When the band of the O-H stretch of weakly hydrogen-bonded OH bonded to Si (the higher in wavenumber of 2 such; 2 modes per cell) at the reacting site before the step O-HfCl3* + O → O-HfOCl2* + Cl (earlier: HfCl4 binds at O-H and loses Cl as HCl) on α-cristobalite SiO₂(101) slab bearing 4.9 single silanols (≡Si-OH) per square nanometer of surface (cell area 1.6 nm²) is calculated with r2SCAN+rVV10 (remark: such values missed their lab check in r2SCAN+rVV10), the harmonic freq. (intensity-weighted avg.) is 3781 cm⁻¹ and the harmonic wavenumber after deuteration (H → D) is 2754 cm⁻¹.